Simulation summary

PET-MAD-S 1.6 (machine-learned potential) run on Bi2ZnZr3Hf3 (space group P31m), substitutional P impurity at the Bi site (P_Bi), site fraction 1/12 finished: ΔE_sub = -1.66 eV
HSE06 run on Ti3SiO8 (space group Pm) finished: computed widest band gap in the vicinity of the Fermi level = 4.266 eV, computed occupied-unoccupied gap = 4.266 eV
HISS run on PbMn2Cl6 (space group P-31m), (11-20) surface, 9.7 Å film finished: IP = 7.83 eV
r²SCAN run on La2Cu2O5 (space group Pbam), (010) surface, 15.6 Å film finished: mean nearest-neighbour distance = 2.024 Å, vertical distance between the film's topmost and bottommost nuclei = 14.72 Å, shortest interatomic distance = 1.892 Å
HSE06 run on Cu4RhTa (space group F-43m), neutral Rh monovacancy (V_Rh), 24-atom supercell finished: DOS near EF (about ±0.4 eV) = 0.338 states/eV per atom
BEEF-vdW run on Sn2GeCl8 (space group P21/c) (remark: doubtful: it includes the strain energy of another functional's geometry) finished: energy of mixing ΔE_mix (reference states: Sn3Cl8 and Ge3Cl8, both in space group P21/c) = 26.54 meV/atom
GGA-PBEsol run on BiAg2BaAs (space group P4/nmm), substitutional Rb impurity at the Ba site (Rb_Ba), site fraction 1/8 finished: DOS near EF (about ±0.4 eV) = 0.293 states/eV per atom
r²SCAN run on CdMg2Se2Te (space group Cm), substitutional Zn impurity at the Cd site (Zn_Cd), site fraction 1/6 finished: lattice parameter a = 7.500 Å, lattice parameter b = 13.05 Å, length of lattice vector c = 7.068 Å, average of the 4 shortest interatomic distances from the doping site = 2.589 Å, change in average atomic volume = -1.156 %
GGA-PBEsol run on (100)-oriented Mo6W3Nb2 surface (space group C2/m), 14.2 Å thick finished: computed VBM–CBM gap = 0.00 eV
HSE06 run on V7Al (space group R-3m) finished: DOS near EF (about ±0.4 eV) = 0.885 states/eV per atom
TM run on TiW2Si2C5 (space group P3m1), substitutional Sb impurity at the Si site (Sb_Si) (site 2 of 2), site fraction 1/8 finished: DOS near EF (about ±0.4 eV) = 0.381 states/eV per atom
r2SCAN+rVV10 run on ordered W0.5Mo0.5O3 (space group Pm) finished: enthalpy of formation = -2.19 eV atom⁻¹
HSE06 run on (11-20)-oriented ordered Mg0.8Zn0.2Se surface (space group R3m), 4.1 Å thick finished: computed VBM–CBM gap = 3.70 eV
HSE06 run on Al4Au3PtLa2 (space group P-4m2) finished: DOS near EF (about ±0.4 eV) = 0.457 states/eV per atom
r²SCAN run on PdLi2I6, substitutional Mg impurity at the Li site (Mg_Li) in a sheet, site fraction 1/8 finished: work function φ = 5.61 eV
HISS run on (11-20)-oriented AlInO3 surface (space group R3c), 7.7 Å thick (remark: doubtful: it includes the strain energy of another functional's geometry) finished: surface energy per unit area = 1.53 J m⁻²